First-principles data

formula; system; theory; remark; average chain tilt angle with respect to the surface normal [°]
pristine (0001) surface of hexagonal La₂O₃; ordered monolayer of the carboxylic acid C7H6O2 (R-COOH → RCOO* + H*, R = phenyl, H* on a surface anion), coverage 4.99 molecules nm⁻², 2 per surface cell; rev-vdW-DF2; "this kind of calculation missed its lab check; such tilts were far too large; includes a rearrangement of the surface"; 25
clean (11̄02) facet of α-phase Al₂O₃; ordered monolayer of the thiol C12H26S (R-SH → RS* + H*, R = dodecyl, H* on a surface anion), coverage 2.74 molecules nm⁻², 2 per surface cell; rev-vdW-DF2; "this kind of calculation missed its lab check; such tilts were far too large"; 60
silanol-terminated alpha-quartz SiO₂(0001) (9.7 OH nm⁻², all geminal); ordered monolayer of the aminosilane C15H36N2Si (O-H* + R-SiMe2(NMe2) → O-SiMe2R* + HNMe2, R = 11-aminoundecyl), coverage 1.95 molecules nm⁻², 2 per surface cell; rev-vdW-DF2; "this kind of calculation missed its lab check; such tilts were far too large"; 68
pristine (110) face of RuAl; ordered monolayer of the phosphonic acid C10H6F17O3P (R-PO(OH)2 → RPO3H* + ½ H2, R = 1H,1H,2H,2H-perfluorodecyl), coverage 3.19 molecules nm⁻², 2 per surface cell; rev-vdW-DF2; "this kind of calculation missed its lab check; r2SCAN+rVV10's magnetism here may be an artefact; such tilts were far too large"; 37.5
pristine (100) face of TiN; ordered monolayer of the sulfonic acid C4H10O3S (R-SO3H → RSO3* + ½ H2, R = butyl), coverage 3.2 molecules nm⁻², 2 per surface cell; rev-vdW-DF2; "this kind of calculation missed its lab check; such tilts were far too large"; 53.5
clean rutile GeO₂(110) slab; ordered monolayer of the carboxylic acid C11H5F17O2 (R-COOH → RCOO* + H*, R = 1H,1H,2H,2H-perfluorodecyl, H* on a surface anion), coverage 2.24 molecules nm⁻², 2 per surface cell; rev-vdW-DF2; "this kind of calculation missed its lab check; sensitive to the slab's thickness; such tilts were far too large"; 54.5
bare CoSi2(111), ending in a Si-Co-Si trilayer; ordered monolayer of the amine C12H27N (R-NH2 → RNH2*, R = dodecyl), coverage 3.28 molecules nm⁻², 2 per surface cell; rev-vdW-DF2; "this kind of calculation missed its lab check; such tilts were far too large"; 55
unmodified aluminum (111); ordered monolayer of the thiol C6H6S (R-SH → RS* + ½ H2, R = phenyl), coverage 4.15 molecules nm⁻², 2 per surface cell; rev-vdW-DF2; "this kind of calculation missed its lab check; such tilts were far too large"; 35
unmodified gold (111); ordered monolayer of the alkyne C14H26 (R-C≡CH → RCC* + ½ H2, R = dodecyl), coverage 3.92 molecules nm⁻², 2 per surface cell; rev-vdW-DF2; "this kind of calculation missed its lab check; such tilts were far too large; without the herringbone reconstruction"; 49